Task: estimate the HSE06-D3(BJ) on r2SCAN+rVV10 geometries result for one Ne atom on free-standing graphene with a six-atom hole (one ring) (in its physisorption well).
Answer: size of the largest atomic moment that opposes the main one (in its PAW sphere) 0.58 μB and size of the largest atomic moment (in its PAW sphere) 0.58 μB

Task: estimate the HSE06-D3(BJ) on r2SCAN+rVV10 geometries result for one Kr atom on free-standing graphene with a six-atom hole (one ring) (physisorbed configuration).
Answer: size of the largest atomic moment that opposes the main one (in its PAW sphere) 0.58 μB and size of the largest atomic moment (in its PAW sphere) 0.58 μB